DFT results

| Crystal | Symmetry | System | Functional | Remark | Result | measured |
|---|---|---|---|---|---|---|
| ZnCd3Se4 | P-43m | - | PET-OMat-S (machine-learned potential) | - | energy of formation -0.6 eV per atom | - |
| SiC3 | Cc | - | DFT-PBEsol | doubtful: it includes the strain energy of another functional's geometry | energy of mixing from Si and C in the Ia-3 structure 62.61 meV/atom | - |
| (100) PtGeSe surface | Pca2₁ | thickness t = 9.0 Å | DFT-PBEsol | - | mean distance to the nearest neighbour 2.410 Å; distance between the film's outermost nuclei 7.566 Å; shortest distance between two atoms 2.313 Å | - |
| YScInN₃ | Imm2 | - | DFT-PBE | - | lattice constant a 3.345 Å; lattice constant b 4.746 Å; lattice constant c 9.936 Å; density 6.121 g/cm³; mean distance to the nearest neighbour 2.310 Å; shortest distance between two atoms 2.268 Å | - |
| Pb₃Hf₃N₈ | Imm2 | - | DFT (LDA) | - | calculated gap between filled and empty levels 0.000 eV | - |
| TiMo₂Si₆ | C222 | - | PET-OMat-S (machine-learned potential) | - | volume 14 Å³ per atom | - |
| (001) rocksalt KF surface | - | thickness t = 5.4 Å | DFT-PBE | - | surface energy 0.2 J/m² | - |
| orthorhombic BaCl2 | Pnma | Te substituting for Cl (12-fold site), 12.5% Te | DFT-PBEsol | - | net spin moment of the cell 1 μB; largest spin moment on one atom 0.347 μB | - |
| SnSi₂Ge₃ | P3m1 | neutral germanium on the silicon site (GeSi) (site 1 of 2), 24-atom simulation cell | DFT-PBEsol | - | mean outward shift of the defect site's first shell of neighbours 0.039 Å; largest shift of a host atom 0.048 Å | - |
| B2 MgAu | Pm-3m | neutral magnesium on the gold site (MgAu), 32-atom simulation cell | DFT-r2SCAN | - | density of states within about 0.4 eV of the Fermi level 0.273 states/eV per atom | - |
| CuAu-ordered In₀.₅Ga₀.₅Sb | - | neutral antimony on the gallium site (SbGa), 32-atom simulation cell | DFT-PBE | doubtful | net spin moment of the cell 0.464 μB; largest spin moment on one atom 0.103 μB | - |
| Ta3Nb2VC3 | P3m1 | Ti substituting for Nb (site 1 of 2), 1 in 8 | DFT-r2SCAN | - | density of states within about 0.4 eV of the Fermi level 0.371 states/eV per atom | - |
| TbLaTe₆ | Amm2 | sheet, 1-layer-thick film | PBE+D3(BJ) | not the ground state | net moment 0.8 μB per atom | - |
| Ni3Sn-type Sc₃In | - | lead incorporated on the indium sublattice (PbIn), dopant: Pb, 25% | DFT-PBE | - | lattice constant a 6.452 Å; lattice constant c 5.198 Å; mean distance from the doped site to its 12 nearest neighbours 3.216 Å; change in volume per atom 0.540 % | - |
| In₂GaAlN₄ | P3m1 | - | HSE06@PBE | - | calculated band gap 1.5 eV | - |
| BaCu₂As₂ | I4/mmm | - | r²SCAN+D3(BJ) | - | density of states within about 0.2 eV of the Fermi level 0.449 states/eV per atom | - |
| ordered Si₀.₇₅Ge₀.₂₅O₂ | P2 | - | SevenNet-0+D3(BJ) (machine-learned potential) | - | energy of formation -2.5 eV per atom | - |
| ordered In₀.₅Ga₀.₅Se | P6₃mc | - | optB88-vdW | - | mean electron mass 0.07 electron masses | - |
| ScGeBiTe4 | R3m | sheet, 1 layer | r²SCAN+rVV10 | - | mean distance to the nearest neighbour 2.954 Å; height between the outermost atoms 10.68 Å; lattice constant a 4.244 Å | - |
| AgAuO | Cmme | - | DFT-PBEsol | - | lattice constant a 6.347 Å; lattice constant b 7.654 Å; lattice constant c 4.236 Å | - |
| SrPb2MgNb2O9 | P-3m1 | - | DFT-PBE | - | highest zone-centre vibration of the computed cell 800.0 cm⁻¹ | - |
| As4SeS5 | - | sheet | DFT-PBEsol | - | electron affinity 3.4 eV | - |
| Ta₂NbSi₆ | C222 | - | DFT-PBE | - | volume 15 Å³ per atom | - |
| α-NaS | P-62m | - | DFT-PBE | - | lattice constant a 7.671 Å; lattice constant c 5.383 Å; density 2.000 g/cm³; mean distance to the nearest neighbour 2.523 Å; shortest distance between two atoms 2.137 Å | a = 7.629, c = 5.394 Å (α, Na2O2 type, X-ray diffraction), density = 2.01 g/cm³ (α, Na2O2 type) |
| (100) α-CeIr₂Si₂ surface | - | thickness t = 6.1 Å | DFT-PBEsol | - | surface energy 2.2 J/m² | - |
| (010) ordered Ge₀.₅Si₀.₅O₂ surface | Cmmm | thickness t = 15.3 Å | PBE+D3 | - | electron affinity 5.4 eV | - |
| RuNiGe₄ | R-3m | neutral ruthenium vacancy defect (VRu), 24-atom simulation cell | DFT (LDA) | - | density of states within about 0.4 eV of the Fermi level 0.480 states/eV per atom | - |
| WMoSe4 | P-6m2 | neutral Se interstitial, 24-atom cell, from the pure elements | MACE-MPA-0 (machine-learned potential) | doubtful: it includes the strain energy of another functional's geometry | defect formation energy 2.8 eV | - |
| ordered Mg₂Si₀.₇₅Ge₀.₂₅ | Pm-3m | - | DFT-r2SCAN | - | longitudinal speed of sound in a polycrystal 7.408 km/s; transverse speed of sound in a polycrystal 4.709 km/s; elastic Debye temperature 556.9 K | - |
| (100) Ga₃As₂Bi surface | I-4m2 | thickness t = 8.5 Å | PBEsol+D3(BJ) | - | electron affinity 4.0 eV | - |
| Sb₈Se₅STe₆ | P1 | - | PBE+D3(BJ) | - | energy of mixing from Sb4S3Te3 and Sb4Se3Te3 in the P1 structure 0.388 meV/atom | - |
| zircon-type CaCrO₄ | - | - | MS2 | - | calculated band gap 2.4 eV | - |